According to PBEsol on HSE06 geometries, Ge on Si's site next to interstitial O in beta-Si3N4 [P63/m] (charge -1, spin 1/2, about C1 symmetry, nucleus: Ge with 4 N at 1.82 to 1.83 Å, part of the defect, 2.71 Å from the atom with the most spin) (remark: this charge is never the stable one; the isotropic part lacks core polarization) has an isotropic ⁷³Ge hyperfine coupling a of 0.11 MHz and an axial ⁷³Ge hyperfine coupling b (A∥ = a + 2b) of -0.22 MHz. According to PBE0-D3(BJ)//ωB97X-D3(BJ), the gas-phase dissociative electron attachment e⁻ + Co(CO)2(NO)(OH2) → Co(CO)2(NO)⁻ + H2O (remark: not checked against measurements) has a thermochemical threshold energy at 0 K of -1.24 eV. At the LAK ΔSCF on r2SCAN geometries level, a Ga atom (neighbours O at 1.83, 1.87 and 1.91 Å; H at 1.54 Å; nearest metal Ga at 3.10 Å; 1.54 Å from the defect) at interstitial H (charge -1; as H on metal; nearest metals Ga at 1.5 Å, Ga at 1.9 Å, Ga at 2.9 Å, Ga at 3.2 Å and Ga at 3.3 Å) in amorphous Ga2O3 (remark: not checked against measurements; a learned potential made the glass; usually not the lowest form at this charge; without the cell's charged background, about 0.2 eV higher per unit of positive charge) shows a core-level Ga 2p binding-energy shift (relative to its element's mean in the defect-free film) of -0.18 eV. According to DFT (r2SCAN), an intact Si–O bond close to the interface between amorphous SiO2 and the amorphous InGaZnO4 beneath it (model 2) (2.1 Å into the amorphous SiO2 from interface 1, total charge 0, reaction: Si-O + H2O → Si-OH + H-O) (remark: one path at one site in one model; may include a change elsewhere in the stack; not checked against measurements) has an energy of the initial state relative to the neutral site alone and H2O in the gas of -0.20 eV, an energy of the transition state relative to the neutral site alone and H2O in the gas of 1.48 eV and an energy of the final state relative to the neutral site alone and H2O in the gas of 0.35 eV. At the HSE06 on r2SCAN geometries level, an O atom (bonded to 3 Ga at 1.85 to 1.98 Å) in amorphous In-Ga oxide (In:Ga = 1:2) (defect-free, quenched sample 2) (remark: such values missed their lab check; a learned potential made the glass) shows a quadrupole coupling C_Q of ¹⁷O of 6.74 MHz. According to PBEsol (partly with r2SCAN force constants) + T-matrix and Boltzmann transport, Pt on Al's site in wurtzite AlN [P63mc] (neutral, 3 unpaired electrons, averaged over directions) (remark: the same calculation in r2SCAN missed its lab check; leaves out scattering by the defect's spin or reorientation) has a threshold defect concentration (lowering the lattice thermal conductivity at 300 K by 10%) of 2.2e+18 cm⁻³ and a threshold defect concentration (lowering the lattice thermal conductivity at 300 K by 50%) of 4.9e+19 cm⁻³. According to hybrid DFT (HSE06), the H–F complex (H_i–F_i) in m-zirconium oxide (ground-state configuration in each charge state) (remark: the pair may not be bound; not checked against measurements) has a change in formation energy at a hydrostatic volume change of -1.5% (charge -2, Fermi level at the valence band top) of 101 meV, a change in formation energy at a hydrostatic volume change of +1.5% (charge -2, Fermi level at the valence band top) of -56 meV, a change in formation energy at +2% biaxial strain in the (001) plane (charge -2, Fermi level at the valence band top) of -222 meV, a change in formation energy at -1% strain under uniaxial stress along [100] (charge -2, Fermi level at the valence band top) of 63 meV and a change in formation energy at +1% strain under uniaxial stress along [100] (charge -2, Fermi level at the valence band top) of -63 meV. According to LAK + Boltzmann transport with a constant mean free path, SrNi2Al9 [P6/mmm] (r2SCAN lattice parameters and atomic positions) (remark: not checked against measurements) has a transverse orbital magnetoresistance Δρ/ρ (averaged over three axes, with field times mean free path at 100 T nm) of 1.9 %, a transverse orbital magnetoresistance Δρ/ρ (averaged over three axes, with field times mean free path at 1000 T nm) of 52 %, a longitudinal orbital magnetoresistance Δρ/ρ (averaged over three axes, with field times mean free path at 100 T nm) of 0.78 % and a longitudinal orbital magnetoresistance Δρ/ρ (averaged over three axes, with field times mean free path at 1000 T nm) of 16 %. According to DFT (r2SCAN), the vacancy–C complex (V_O–C_O) in sapphire (aluminium oxide) (charge 0, C1 symmetry, local vibrational mode: the 2nd highest of 2, mainly a stretch of Al-C) (remark: may lie within the host's longitudinal optical band) has a share of the mode's kinetic energy (on the defect's C) of 0.59, a share of the mode's kinetic energy (on an Al 1.88 Å from the defect's C) of 0.13 and an angle of the motion from the c axis (for the defect's C) of 51 degrees. At the DFT (r2SCAN) level, Zr5RuSb3 [P63/mcm] (r2SCAN structure) shows a product ρλ of resistivity and mean free path (constant mean free path, along a) of 26.3 ×10⁻¹⁶ Ω m², a product ρλ of resistivity and mean free path (constant mean free path, along c) of 13.7 ×10⁻¹⁶ Ω m² and a product ρλ of resistivity and mean free path (constant mean free path, from the conductivity's mean over directions) of 20.1 ×10⁻¹⁶ Ω m². According to r2SCAN+rVV10 with spin–orbit coupling, free-standing monolayer GaTe (remark: such values missed their lab check) has a valence band maximum relative to the vacuum level of -5.41 eV. According to ωB97M-V//ωB97X-D3(BJ), gaseous OsF (name: osmium monofluoride) (remark: not checked against measurements) has an anion vertical detachment energy of 2.17 eV. At the CCSD(T)//PBE0-D3(BJ) level, the gas-phase reaction Al(CH3CH(CH2)CH3)Br2 → AlHBr2 + CH3C(CH2)CH3 (remark: the same calculation in ωB97M-V missed its lab check on main-group barriers) shows an activation enthalpy at 298 K (one step) of 119.8 kJ/mol. According to DFT (r2SCAN), a Zn atom (bonded to 4 O; 2.72 Å from the defect) at an O vacancy (charge +2; the missing O was bonded to 3 In; nearest metals In at 2.2 Å, In at 2.5 Å, Ga at 2.7 Å, Zn at 2.7 Å and Zn at 2.8 Å) in amorphous In-Ga-Zn oxide (In:Ga:Zn = 2:1:1) (remark: such values missed their lab check; a learned potential made the glass; includes a lasting rearrangement of the glass) has a quadrupole coupling C_Q of ⁶⁷Zn of 27.6 MHz and a field-gradient asymmetry η of 0.34. According to transition-state theory on HSE06-D3(BJ)//r2SCAN+rVV10, the reaction H2O(g) → OH* + H* (dissociative adsorption) at two bonded surface atoms (bare Si and bare Si) on otherwise hydrogen-covered silicon (110) surface (surface supercell of 1.25 nm²) (remark: r2SCAN+rVV10 missed its lab check on barriers) has a log10 of the rate constant of crossing the barrier in s⁻¹ (from the adsorbed state, 800 °C) of 10.6 and a log10 of the rate constant of crossing the barrier in s⁻¹ (from the adsorbed state, 1000 °C) of 10.9. At the r2SCAN-D4//PBE0-D3(BJ) level, the gas-phase reaction B(NMe2)2(OH) → B(NMe2)(OH) + NMe2 (remark: not checked against measurements) shows a bond dissociation enthalpy at 298 K of 418.7 kJ/mol. At the HISS level, Cr on Si's site in α-quartz SiO2 [P3221] (net spin 1 μB at charge +1 and 2 μB at charge 0) (remark: such values missed their lab check) shows an emission width at 0 K (electron capture at charge +1) of 0.73 eV. At the PBE0-D3(BJ)/SMD//B3LYP-D4 level, nucleophilic cleavage of the Ge–O bond in GeH3-OH by aqueous F⁻ (microsolvated by 3 extra waters, 1 mol/L etchant, associative route) (remark: this method missed its lab check; the change with temperature is unreliable; rough, as its top isn't a saddle) shows a log10 of the Eyring rate per bond in s⁻¹ (80 °C, 1 mol/L of etchant) of -0.6. According to hybrid DFT (HSE06), Cl on O's site in amorphous In-Ga-Zn oxide (In:Ga:Zn = 1:3:6) (Fermi level at the conduction band minimum, against ½Cl2 and ½O2) (remark: a learned potential made the glass; not checked against measurements; some of its traps are shallow in r2SCAN, and may ionise in a larger cell) has a standard deviation over sites of the formation energy (charge -1) of 1 eV. At the DFT (r2SCAN) level, interstitial H in amorphous In-Ga-Zn oxide (In:Ga:Zn = 5:1:3) (mean over sites) (remark: a learned potential made the glass; not checked against measurements; some of its traps are shallow in r2SCAN, and may ionise in a larger cell) shows an energy as a hydroxyl beside two trapped electrons less that as a hydride (charge -1) of -0.49 eV. At the LAK on r2SCAN geometries level, an O atom (bonded to 2 Ga and 1 Zn; 3.26 Å from the defect) at an O vacancy (charge +2; the missing O was bonded to 1 In, 2 Ga and 1 Zn; nearest metals In at 2.4 Å, Ga at 2.5 Å, Zn at 2.5 Å, Ga at 2.7 Å and Ga at 3.3 Å) in low-density amorphous structure of InGaZnO4 at 5.53 grams per cubic centimetre (remark: such values missed their lab check; a learned potential made the glass) shows a quadrupole coupling C_Q of ¹⁷O of 5.24 MHz. According to ωB97M-V//PBE0-D3(BJ), the gas-phase reaction HfCl3(StBu) → HfCl3 + StBu (remark: not checked against measurements) has a bond dissociation enthalpy at 298 K of 375.5 kJ/mol, a Gibbs energy of reaction at 298 K and 1 bar of 323 kJ/mol, a Gibbs energy of reaction at 500 K and 1 bar of 285 kJ/mol and a Gibbs energy of reaction at 700 K and 1 bar of 248 kJ/mol. According to transition-state theory on r2SCAN+rVV10, bis(cyclopentadienyl)ruthenium adsorbed on a full inhibitor layer of butylphosphonic acid (bound by BuPO3H2 → PC4H10O3* + ½ H2; 5.6 per nm²), less one molecule per cell, on clean (100) surface of TiN (1.78 nm² supercell, gas pressure 10 Pa) (remark: not checked against measurements; with estimated vibrations) has a log10 of the equilibrium fractional coverage by the intact molecule, ignoring reactions (250 °C) of -7.3. According to DFT-PBEsol, Mg-doped polar orthorhombic HfO2 (Pca2₁) with Mg on 3.12% of cation sites and charge-compensating vacancies on 1.56% of O sites (one Hf31MgO63 quasi-random supercell as a single-domain (111) film, equibiaxial strain of -2%, Voigt axes set with 1 on the long axis and 3 on the polarization vector counted from the fluorite structure) (remark: not checked against measurements) has an elastic constant C44 of 88 GPa, an elastic constant C55 of 92 GPa and an elastic constant C66 of 129 GPa.